| crystal | space group | functional | E<sub>form</sub> [eV atom⁻¹] |
|---|---|---|---|
| tetragonal HgGa<sub>4</sub>As<sub>4</sub>S | I-4 | r²SCAN | -0.37 |
| Sc3Bi2Te | P63/mmc | r²SCAN | -1.01 |
| tetragonal TiSn<sub>2</sub>O<sub>6</sub> | P-42<sub>1</sub>m | HSE06 | -2.16 |
| orthorhombic AgMg<sub>2</sub>AlSe<sub>4</sub> | Pmn2<sub>1</sub> | r²SCAN | -1.11 |